DFT results

Q: What does DFT-r2SCAN give for F on O's site next to Sr on La's site in rhombohedral LaAlO3 [R-3c] (in its lowest form at each charge) (remark: rough, as the host's stress is far from linear; depends on the cell's size; not checked against measurements)?
A: The lowest principal value of the force dipole tensor at defect charge q = 0 (positive when it dilates the crystal) is -5.5 eV, the median of the three elastic dipole tensor eigenvalues for the defect with charge 0 (positive when the crystal tends to expand) is -4.1 eV and the P$_{1}$ in the 0 charge state (elastic dipole principal values ordered P$_{1}$ ≥ P$_{2}$ ≥ P$_{3}$, positive for dilatation of the crystal) is 12.0 eV.